Calculated properties

TiWO5 [I4mm, No. 107], under 8 GPa by vdW-DF-cx => computed E_g (direct) 0.797 eV